crystal	system	functional	remark	result
aqueous cleavage of the Ge-Ge bond of GeH3-GeH3 (a cluster model of germanium) by F⁻ with NH4⁺	with 3 extra waters treated explicitly, 1 mol L⁻¹ preassembled etchant, direct pathway involving no adduct	r²SCAN-D4/SMD//B3LYP-D4	this method missed its lab check; no saddle was found, so a constrained structure stands in for it	Gibbs free energy of the first transition state (Ge-F bond formation and Ge-Ge bond cleavage) relative to the separated reactants at 25 °C 143.6 kJ/mol; ΔG‡(TS2) with respect to the separated reactants for Ge–O bond formation at 25 °C 142.4 kJ/mol
Ti-O bond breaking by H2SO4(aq) in TiO2 modeled as a Ti(OH)3-OTi(OH)3 cluster	pathway with the new ligand coordinating to the metal first, 3 additional explicit waters, preformed etchant complex at 1 mol/L	ωB97M-V/C-PCM//B3LYP-D4	this method missed its lab check; no saddle was found, so a constrained structure stands in for it; includes the metal's uptake of water; the metal may hold too few waters; forms with a further bridge, which can be much lower, were left out	Gibbs free energy of the first transition state (Ti-O bond formation) relative to the separated reactants at 25 °C -30.3 kJ/mol
wet-etch step in which aqueous H3O⁺ breaks the Si-Br bond of Si(SiH3)3-Br (a model cluster for silicon previously etched with a halogen) by acid hydrolysis	plus 2 explicit H2O, etchant conc. 1 M, proceeding associatively	LC-ωPBE-D3(BJ)/SMD//B3LYP-D4	this method missed its lab check; in ωB97M-V/SMD it lies below a neighboring minimum, so is no barrier from that side; probably too high, as the hydronium must stay beside the bond	Gibbs free energy of the first transition state (Si-O bond formation) relative to the separated reactants at 25 °C 49.8 kJ/mol
the aqueous cleavage of the Sn-O bond of Sn(OH)3-OGa(OH)2(H2O) (a cluster model of an oxide of In, Ga, Zn or Sn, such as IGZO or ITO) by H2O2 (keeping its O-O bond)	3 further explicit waters, etchant at 1 mol/L, a path on which the metal first binds the new group	r²SCAN-D4/SMD//B3LYP-D4	this method missed its lab check; includes the metal's uptake of water; the metal may hold too few waters; forms with a further bridge, which can be much lower, were left out	Gibbs free energy of the first transition state (Sn-O bond formation) relative to the separated reactants at 25 °C -51.1 kJ/mol; Gibbs free energy of the first intermediate (bond intact, new non-water ligand on the metal) relative to the separated reactants at 25 °C -80.7 kJ/mol; ΔG of TS2 vs. separated reactants (H transfer, 25 °C) -76.3 kJ/mol
the aqueous oxidation of the Si-Si bond of Si(OH)F-Si on an edge of a ten-atom cage cut from silicon and capped with H, as on a (100) face (a cluster model of silicon) by peracetic acid with HF	3 further explicit waters, etchant at 1 mol/L, its parts already together, multistep oxidation	ωB97M-V/SMD//B3LYP-D4	this method missed its lab check; in ωB97M-V/SMD it lies below a neighboring minimum, so is no barrier from that side	free energy of TS1 (Si–O formation with H transfer) relative to the isolated reactants at 25 °C 40.2 kJ/mol; ΔG of TS2 vs. separated reactants (H transfer, 25 °C) 38.1 kJ/mol
the aqueous cleavage of the Ge-O bond of Ge(GeH3)3-OH (a cluster model of germanium) by OH⁻	3 further explicit waters, etchant at 1 mol/L, associative path	ωB97M-V/C-PCM//B3LYP-D4	this method missed its lab check; no saddle was found, so a constrained structure stands in for it	Gibbs free energy of the first transition state (Ge-O bond formation) relative to the separated reactants at 25 °C 44.3 kJ/mol
HF2⁻ attack on a SiF3-OSiH3 cluster representing SiO2 with Si–O bond rupture in aqueous medium	plus 2 explicit H2O, etchant conc. 1 M, proceeding associatively	ωB97M-V/C-PCM//B3LYP-D4	this method missed its lab check; no saddle was found, so a constrained structure stands in for it	Gibbs free energy of the first transition state (Si-F bond formation) relative to the separated reactants at 25 °C 30.7 kJ/mol
Si-H cleavage by OH⁻(aq) in Si(SiH3)3-H (cluster model for Si)	no additional explicit waters, 1 M etchant, associative pathway	ωB97M-V/SMD//B3LYP-D4	this method missed its lab check; no saddle was found, so a constrained structure stands in for it; with so few waters the separated reactants lie too high, so the etchant seems too reactive	Gibbs free energy of the first transition state (Si-O bond formation) relative to the separated reactants at 25 °C 28.3 kJ/mol
reaction in which H2O2 oxidizes the Si-Si bond of the silicon model cluster Si(OH)3-SiH2F in water	3 additional explicit water molecules, 1 M etchant, stepwise oxidation	LC-ωPBE-D3(BJ)/SMD//B3LYP-D4	this method missed its lab check; in ωB97M-V/SMD it lies below a neighboring minimum, so is no barrier from that side	free energy of TS1 (Si–O formation with H transfer) relative to the isolated reactants at 25 °C 32.2 kJ/mol
OH⁻ attack on a GeH2F-SiH3 cluster representing SiGe with Ge–Si bond rupture in aqueous medium	plus 3 explicit H2O, etchant conc. 1 M, proceeding associatively	ωB97M-V/SMD//B3LYP-D4	this method missed its lab check; no saddle was found, so a constrained structure stands in for it; in ωB97M-V/SMD it lies below a neighboring minimum, so is no barrier from that side	Gibbs free energy of the first transition state (Ge-O bond formation) relative to the separated reactants at 25 °C 29.4 kJ/mol
aqueous cleavage of the Zn-O bond of Zn(OH)(H2O)2-OZn(OH)(H2O)2 (a cluster model of an oxide of In, Ga, Zn or Sn, such as IGZO or ITO) by HO2⁻ (keeping its O-O bond)	3 additional explicit waters, etchant concentration 1 mol/L, via initial coordination of the entering group to the metal	PBE0-D3(BJ)/SMD//B3LYP-D4	this method missed its lab check; in ωB97M-V/SMD it lies below a neighboring minimum, so is no barrier from that side; includes the metal's uptake of water; the metal may hold too few waters; forms with a further bridge, which can be much lower, were left out	free energy of TS1 (Zn–O formation with H transfer) relative to the isolated reactants at 25 °C -30.7 kJ/mol
NH3-assisted hydrolysis of the Ge–Ge bond in the germanium cluster model GeH(GeH3)(OH)-GeH3 in aqueous solution	plus 3 explicit H2O, etchant conc. 1 M, proceeding associatively	LC-ωPBE-D3(BJ)/SMD//B3LYP-D4	this method missed its lab check; in ωB97M-V/SMD it lies below a neighboring minimum, so is no barrier from that side	free energy of TS1 (Ge–O formation with H transfer) relative to the isolated reactants at 25 °C 49.8 kJ/mol
aqueous cleavage of the Ge-Si bond of GeH-Si at a corner of a ten-atom cage cut from silicon and capped with H, as on a (111) face, with Si elsewhere (a cluster model of SiGe) by OH⁻	microsolvated by 3 additional H2O, c(etchant) = 1 mol/L, direct path without an adduct	ωB97M-V/C-PCM//B3LYP-D4	this method missed its lab check	free energy of TS1 (forming Ge-O, breaking Ge-Si) relative to isolated reactants at 25 °C 129.5 kJ/mol
HF-assisted oxidation by H2O2 in water of the Ge-Si bond in a GeH(SiH3)2-SiH3 cluster representing SiGe	3 additional explicit water molecules, 1 M preassociated etchant, stepwise oxidation	r²SCAN-D4/SMD//B3LYP-D4	this method missed its lab check; no saddle was found, so a constrained structure stands in for it	free energy of TS1 (Si–O formation with H transfer) relative to the isolated reactants at 25 °C 100.3 kJ/mol